Compound  Space group  System  Theory  Remark  Result
BaSr2RhO5  Immm  -  DFT (PBEsol)  doubtful  wavenumber of the lowest-lying optical phonon at the Brillouin zone centre (negative if imaginary) 50.86 cm^-1
Zr6FeGa2  P-62m  neutral gallium-site vacancy, 27-atom cell  PBEsol+DMFT  -  maximum long-time d-shell magnetic moment in the paramagnetic phase 0.194 μ_B; largest instantaneous d-shell moment m_inst 1.776 μ_B
NiAu4Zn3  P4/mmm  neutral Au vacancy (next to 6 Au and 8 Zn), 32-atom cell  DFT (r2SCAN)  -  mean outward relaxation of the nearest neighbours around the defect -0.080 Å; maximum change in position of a host atom 0.165 Å
CoPt2Cu  I4/mmm  (100) surface, 7.6 Å film  EAM (force field)  -  surface energy γ 2.52 J m⁻²
Ca2PbI6  P-31m  -  DD-r2SCANH  -  calculated width of the largest electronic gap close to E_F 4.965 eV; calculated gap between the highest occupied and lowest unoccupied levels 4.965 eV
Zr4Ti2NbBi  Amm2  -  vdW-DF3-opt2  -  calculated band gap 0.00 eV
Rh4Ni(001) surface  Immm  6.6 Å film  MS0  -  density of states within about 0.2 eV of the Fermi energy 1.356 states/eV per atom; spin polarization near the Fermi level 2.66 %; maximum local spin moment 1.081 μ_B
Ti8N3O2  C2/m  (110) surface, 15.1 Å film  DFT (r2SCAN)  doubtful: it includes the strain energy of another functional's geometry  surface energy γ 2.12 J m⁻²
Sc2In2GaN5  R-3m  neutral In vacancy, 30-atom cell, from the pure elements  PET-OMat-S (machine-learned potential)  -  E_form 3.79 eV
hafnium trisulphide  P21/m  lanthanum-for-hafnium substitution, 1 in 8  rVV10  -  substitutional energy 0.17 eV
CaOF  C2/m  phosphorus-for-oxygen substitution, 1 in 8  DFT (PBEsol)  -  substitutional energy 3.63 eV
Ba2SrAu  P4/mmm  neutral Au interstitial, 32-atom cell, from the pure elements  DFT (PBEsol)  -  E_form -1.51 eV
RuCoNi  C2/m  (100) surface, 20.9 Å film  DFT (r2SCAN)  -  workfunction 4.52 eV
Ba2RhNi(11-20) surface  R3m  8.5 Å film  HISS  -  density of states within about 0.2 eV of the Fermi energy 0.375 states/eV per atom; spin polarization near the Fermi level -1.49 %; maximum local spin moment 0.978 μ_B
SrAuZn3  I4mm  (100) surface, 8.5 Å film  hybrid DFT (HSE06)  -  calculated band gap 0.00 eV
MgSc4Zr  P4/mmm  -  DFT (PBEsol)  without LO-TO splitting  top zone-centre optical mode 240 cm^-1